Simulation summary

Within rev-vdW-DF2, Si(nPr)(OMe)3 adsorbed on bare Cu(111) (coverage 0.67 per nm², intact) is found to have a shortest bond from adsorbate O to surface Cu of 2.33 angstrom.